Computed values

compound; theory; surface energy [J/m²]
(310)-oriented CsCl-type ReTi surface; GGA-PBEsol; 3.20